{"compound": "perovskite cell of 8 CaTiO3 units with co-substitution of 2 Ca by Y and 2 Ti by Al", "system": "one quasi-random structure, cell and atomic positions fully optimized", "method": "r²SCAN+rVV10", "remark": "not checked against measurements; the perovskite cell's tilts and polarity may come from its cation order", "energy relative to 0.75 perovskite CaTiO3 + 0.25 perovskite YAlO3 [meV per formula unit]": 45.0}
{"compound": "hexafluorobutadiene adsorbed on Ru(0001), with a full layer of H in fcc hollows", "system": "adsorbed as the whole molecule, 0.99 per square nanometre", "method": "r²SCAN+rVV10", "remark": "at best metastable, as a reacted form is lower in r2SCAN+rVV10", "net Bader charge on the adsorbate [e]": -0.02, "work function change on adsorption [eV]": -0.25}
{"compound": "bare TiN(100) slab", "system": "RuO4 adsorbed on a full inhibitor layer of ethanol (bound by EtOH → C2H5O* + ½ H2; 6.7 per nm²), less one molecule per cell,, in-plane cell area 1.78 nm², pressure of the gas 10 Pa", "method": "transition-state theory on optB88-vdW//r²SCAN+rVV10", "remark": "not checked against measurements; with estimated vibrations", "log10 of the equilibrium fractional coverage by the intact molecule, ignoring reactions (250 °C)": 0.0}
{"compound": "the reaction BH2OC(CH3)(CHC(CH3)(O))* → BHOC(CH3)(CHC(CH3)(O))* + H* on Rh(211)", "method": "RPBE//rev-vdW-DF2", "remark": "not checked against measurements; a bond is so stretched that an adsorbate may be little more than its pieces", "reaction energy (each species adsorbed separately) [eV]": -0.39}
{"compound": "low-density amorphous InGaZnO4 (4.75 g/cm³)", "system": "Zn atom (bonded to 4 O; to 3 O without the defect; 3.29 Å from the defect) at an O vacancy (charge +2; the missing O was bonded to 1 In and 2 Ga; nearest metals In at 2.5 Å, Ga at 2.6 Å, Ga at 2.8 Å, Zn at 3.3 Å and Zn at 3.3 Å)", "method": "LAK on r²SCAN geometries", "remark": "such values missed their lab check; a learned potential made the glass", "quadrupole coupling C_Q of ⁶⁷Zn [MHz]": 43.9}
{"compound": "Si3N4 with an amorphous structure", "system": "reaction Si-N + HF → Si-F + H-N of one molecule with one Si-N bond, a single typical 1.74 Å bond between the attacked Si (bound to 4 N) and the leaving N (bound to 3 Si, angles to the bond 109° and 130°)", "method": "r²SCAN on r²SCAN+rVV10 geometries", "remark": "the same calculation in r2SCAN+rVV10 missed its lab check on reaction energies; a learned potential made the glass; the molecule splits at another bond first; the attacked bond doesn't fully break", "reaction energy (from the free gas and the empty glass, negative if favourable) [eV]": 0.40}
{"compound": "amorphous In-Ga-Zn oxide (In:Ga:Zn = 1:3:6)", "system": "O atom (bonded to 2 In and 2 Zn; 3.68 Å from the defect) at an O vacancy holding one H (charge -1; as H on metal; the missing O was bonded to 1 In and 2 Zn; nearest metals Zn at 1.8 Å, In at 2.1 Å, Zn at 2.8 Å, Zn at 2.8 Å and Zn at 3.0 Å)", "method": "r2SCAN", "remark": "not checked against measurements; a learned potential made the glass; it may ionize in a larger cell; metals trap two of the electrons, and in HSE06 such forms are almost never as stable as charge +1; without the cell's charged background, about 0.2 eV higher per unit of positive charge; with the core hole its sign may differ", "initial-state O 1s binding-energy shift (relative to its element's mean in the defect-free film) [eV]": -0.09, "initial-state O 1s binding-energy shift (relative to the same atom without the defect) [eV]": -0.01}
{"compound": "methylated a-SiO2 representing SiOCH, with surface densities of 2.8 nm⁻² for Si-CH3 and 1.4 nm⁻² for OH", "system": "reaction O-H* + Ru(tmm)(CO)3 → O-Ru(CO)3(tmm·H)* (Ru(tmm)(CO)3 = tricarbonyl(trimethylenemethane)ruthenium) at a full inhibitor layer of 1,3-dimethylimidazol-2-ylidene (bound by IMe + H* → C5H9N2*; 0.7 per nm²), in-plane cell area 1.45 nm², pressure of the gas 10 Pa", "method": "transition-state theory on r²SCAN+rVV10", "remark": "not checked against measurements; from a constrained structure, not a true saddle; one patch of a glass that a learned potential made; the product can fall back, so it assumes a further step that takes 1 s; the slab may have a lower form; the true top may be higher; with estimated vibrations", "log10 of the net rate per site in s⁻¹, ignoring competing reactions (150 °C)": -9.0, "log10 of the net rate per site in s⁻¹, ignoring competing reactions (250 °C)": -9.9, "log10 of the net rate per site in s⁻¹, ignoring competing reactions (350 °C)": -10.5}
{"compound": "bare Cu(111)", "system": "inhibitor layer of butyltrihydroxysilane (bound by Si(nBu)(OH)3 → SiC4H11O3* + ½ H2), 1.48 nm² cell", "method": "RPBE//r²SCAN+rVV10", "remark": "r2SCAN+rVV10 missed its lab check on layers' densities and losses", "reaction energy per added molecule (from 4 to 4.7 per nm²) [eV]": 0.99, "reaction energy per added molecule (from 4.7 to 5.4 per nm²) [eV]": 2.79, "reaction energy per added molecule (from 5.4 to 6.1 per nm²) [eV]": 7.17}
{"compound": "gaseous PbH", "system": "name: lead monohydride", "method": "ωB97X-D3(BJ)", "zero-point energy [eV]": 0.103, "harmonic wavenumber [cm-1]": 1654}
{"compound": "A-type La2O3", "system": "point defect Ni_La, at the chemical-potential limit giving the lowest formation energy, Δμ(Ni) = -1.12 eV, Δμ(La) = -7.03 eV (elemental references)", "method": "r²SCAN with HSE06 band edges", "remark": "not checked against measurements", "formation energy with Fermi level at valence band top (charge -3) [eV]": 11.49, "formation energy with Fermi level in mid gap [eV]": 1.36}
{"compound": "anatase TiO2", "space_group": "I41/amd, tetragonal", "system": "point defect Cu_Ti, charge -2, spin 1/2, about C2v symmetry, nucleus: O with 2 Ti at 1.83 to 1.84 Å and 1 Cu at 2.24 Å, 2.24 Å from the atom with the most spin", "method": "DD-PBE0 on HSE06 geometries", "isotropic ¹⁷O hyperfine coupling a [MHz]": -4.45, "axial ¹⁷O hyperfine coupling b (A∥ = a + 2b) [MHz]": -3.07, "quadrupole coupling eQVzz/h of ¹⁷O [MHz]": 0.98, "net spin on the atom (in its Voronoi cell) [electrons]": 0.012}
{"compound": "CH2C(C)CH2 adsorbed on Si-terminated tetragonal MoSi2(112)", "method": "r²SCAN+rVV10//rev-vdW-DF2", "remark": "the same calculation in rev-vdW-DF2 missed its lab check", "formation energy (against CH4(g) and H2(g)) [eV]": 4.30}
{"compound": "the aqueous cleavage of the Si-O bond of Si(OH)2-O in the ring Si(OH)2O(Si(OH)2O)2 (a cluster model of strained SiO2) by H3PO4", "system": "3 further explicit waters, etchant at 1 mol/L, associative path", "method": "r²SCAN-D4/SMD//B3LYP-D4", "remark": "this method missed its lab check", "Gibbs energy of the reactant complex relative to the separated reactants (25 °C) [kJ/mol]": -8.8, "Gibbs energy of the first transition state relative to the separated reactants (Si-O forms and H transfer, 25 °C) [kJ/mol]": 63.2, "Gibbs energy of the intermediate relative to the separated reactants (adduct, 25 °C) [kJ/mol]": 44.9, "Gibbs energy of the second transition state relative to the separated reactants (Si-O breaks and 3 H transfers, 25 °C) [kJ/mol]": 54.1, "Gibbs energy of the product complex relative to the separated reactants (25 °C) [kJ/mol]": 10.2}
{"compound": "bixbyite In2O3", "space_group": "Ia-3", "system": "Ag on In's site, C2-symmetric In site, neutral, 1e20 defects/cm³", "method": "r²SCAN + T-matrix and Boltzmann transport", "remark": "this method missed its lab check; the change in the bonds probably reaches beyond the atoms calculated", "mean phonon-defect scattering rate from the force-constant change alone (0.5 THz) [ns⁻¹]": 0.015, "mean phonon-defect scattering rate from the force-constant change alone (1 THz) [ns⁻¹]": 0.21, "mean phonon-defect scattering rate from the force-constant change alone (1.5 THz) [ns⁻¹]": 1.1, "mean phonon-defect scattering rate from the force-constant change alone (2 THz) [ns⁻¹]": 4.0, "mean phonon-defect scattering rate from the force-constant change alone (3 THz) [ns⁻¹]": 19, "mean phonon-defect scattering rate from the force-constant change alone (4 THz) [ns⁻¹]": 30}
{"compound": "third intermediate in the aqueous cleavage of the Si-N bond of SiF3-N(SiH3)2 (a cluster model of silicon nitride) by H2PO4⁻", "system": "3 further explicit waters, etchant at 1 mol/L, associative path; at this point: adduct", "method": "ωB97M-V/SMD//B3LYP-D4", "Si-N Wiberg bond order (bond to the leaving group)": 0.62, "intrinsic atomic orbital charge on the central Si [e]": 1.89, "intrinsic atomic orbital charge on the leaving N [e]": -1.33}
{"compound": "a-SiN:H with 20 at.% H (Si44N62H26 model)", "system": "reaction Si-H + H2S → Si-SH + H2 of one molecule with one Si-H bond, attack at Si bearing 1 H and 3 N, leaving H attached to 1 Si, one 1.48 Å bond chosen as representative", "method": "r²SCAN on r²SCAN+rVV10 geometries", "remark": "not checked against measurements; the glass is a bond-switching model", "energy of the molecule beside the bond before it reacts (relative to the free gas and the empty glass) [eV]": 1.03}
{"compound": "reaction HMe-amd* → Me-amd* + H* on Al/Rh-terminated RhAl(110)", "system": "HMe-amd: N,N'-dimethylacetamidine, Me-amd: N,N'-dimethylacetamidinate", "method": "harmonic transition-state theory on r²SCAN+rVV10//rev-vdW-DF2", "remark": "the same calculation in rev-vdW-DF2 missed its lab check on barriers", "log10 of the forward rate constant in s⁻¹ (200 °C)": 11.1, "log10 of the forward rate constant in s⁻¹ (300 °C)": 11.7, "log10 of the forward rate constant in s⁻¹ (400 °C)": 12.1, "log10 of the backward rate constant in s⁻¹ (300 °C, per site at unit coverages)": 3.9, "log10 of the reaction probability per collision from the gas (300 °C)": 0.0}
{"compound": "argutite (GeO2)", "system": "point defect N_O, neutral defect, S = 1/2, concentration 1 × 10²⁰ cm⁻³, directionally averaged", "method": "PBEsol (partly with r²SCAN force constants) + T-matrix and Boltzmann transport", "remark": "the same calculation in r2SCAN missed its lab check; leaves out scattering by the defect's spin or reorientation", "reduction of the lattice thermal conductivity at 300 K [%]": 3.4, "added thermal resistivity at 300 K [m K/kW]": 0.79}
{"compound": "an isolated pair of neutral Rb and Hf atoms", "system": "lowest electronic state found, relative to the separate atoms", "method": "scalar-relativistic CCSD(T)", "remark": "not checked against measurements", "interaction energy (1 Å apart) [eV]": 222.9}
{"compound": "amorphous In-Ga-Zn oxide (In:Ga:Zn = 1:2:1)", "system": "In atom (neighbours O at 2.11, 2.11, 2.13 and 2.17 Å; H at 1.88 Å; nearest metal Ga at 3.06 Å; 1.88 Å from the defect) at an O vacancy holding one H (charge +1; as H on metal; the missing O was bonded to 2 In and 1 Ga; nearest metals In at 2.0 Å, In at 2.1 Å, Ga at 3.0 Å, In at 3.3 Å and Zn at 3.3 Å)", "method": "r²SCAN ΔSCF", "remark": "not checked against measurements; a learned potential made the glass; without the cell's charged background, about 0.2 eV higher per unit of positive charge", "core-level In 3d binding-energy shift (relative to its element's mean in the defect-free film) [eV]": 0.11}
{"compound": "aqueous cleavage of the Si-O bond of Si(CH3)3-OSi(OH)3 (a cluster model of a silylated oxide or low-k film) by water (helped by H2PO4⁻)", "system": "3 additional explicit water molecules, 1 M etchant, direct pathway without adduct formation", "method": "r²SCAN-D4/SMD//B3LYP-D4", "remark": "this method missed its lab check", "Gibbs energy of the reactant complex relative to the separated reactants (25 °C) [kJ/mol]": -5.6, "Gibbs energy of the transition state relative to the separated reactants (Si-O forms, Si-O breaks and 4 H transfers, 25 °C) [kJ/mol]": 103.5, "Gibbs energy of the product complex relative to the separated reactants (25 °C) [kJ/mol]": 4.9}
{"compound": "gas-phase reaction CH3NH2 → CH3 + NH2", "method": "RPBE//PBE0-D3(BJ)", "reaction enthalpy at 298 K [kJ/mol]": 323.7}
{"compound": "gaseous CCl", "system": "name: chloromethylidyne radical", "method": "binary-encounter-Bethe (BEB) theory on Hartree-Fock orbitals with an ωB97M-V threshold", "remark": "not checked against measurements", "total electron-impact ionization cross section at 10 eV [Å²]": 0.0778, "total electron-impact ionization cross section at 12 eV [Å²]": 0.240, "total electron-impact ionization cross section at 15 eV [Å²]": 0.624, "total electron-impact ionization cross section at 20 eV [Å²]": 1.74, "total electron-impact ionization cross section at 30 eV [Å²]": 3.33, "total electron-impact ionization cross section at 50 eV [Å²]": 4.62}